Simulation summary

gas-phase reaction HfCl4 + cyclo[CH2SiH2CH2SiH2] → Hf(CH2SiH2CH2SiH2Cl)Cl3, second reactant: a molecular model of a carbosilane ring of two Si; surface modeled: a low-k organosilicate by CCSD(T)//ωB97X-D3(BJ) (remark: not checked against measurements; another of the model's groups binds in the highest saddle, which may lie too low; its basis overbinds saddles with such heavy atoms, so the barrier is probably too low) -> activation enthalpy ΔH‡ at 298 K for the singlet pathway from isolated reactants 93.0 kJ mol⁻¹